Task: estimate the HISS result for interstitial H in loosely packed, low-density amorphous InGaZnO4 (4.75 g/cm³) (sample #7 (168 atoms), Fermi level at the CBM, relative to ½H2) (remark: a learned potential made the glass; not checked against measurements; includes a lasting rearrangement of the glass).
Answer: formation energy of the charge -1 defect at its most stable site as an OH group with two electrons trapped alongside -0.92 eV